Computed values

Calculations on As segregated at the Σ9 (114)[1-10] symmetric tilt grain boundary in bcc Mo (substituted for Mo where the boundary is most open, one solute atom per 0.84 nm² of grain boundary) with r2SCAN meta-GGA (remark: this method missed its lab check) yield a dopant or impurity segregation energy, bulk Mo substitutional site as zero (negative if trapped) of -0.39 eV.

Calculations on CF on trimethylsilylated α-cristobalite SiO2(101) (2.4 OSiMe3 and 2.4 OH per nm²) (coverage 0.61 per nm², reacted: C2H3F (with CH3 from the surface, on Si)) with r²SCAN+rVV10 (remark: not checked against measurements; one of several forms of this termination; other products may be lower) yield a reactive adsorption energy relative to the gas-phase molecule (negative = exothermic) of -3.32 eV.

Calculations on an O atom (bonded to 1 Ga and 3 Zn; 3.31 Å from the defect) at interstitial H (charge -1; as H on metal; nearest metals Ga at 1.5 Å, Zn at 2.8 Å, Zn at 2.9 Å, Ga at 3.1 Å and Ga at 3.2 Å) in amorphous gallium zinc oxide with an atomic Ga:Zn ratio of 1:1 with HSE06 on r²SCAN geometries (remark: such values missed their lab check; a learned potential made the glass; usually not the lowest form at this charge) yield a ¹⁷O quadrupole coupling constant (C_Q) of 2.31 MHz.

Calculations on the Pd_i defect in cubic scandium oxide in No. 206 (ground-state configuration along the migration path) with DFT (PBEsol) (remark: a rival form or path lies close; not checked against measurements) yield a relaxation volume in charge state 0 of 13.9 Å^3.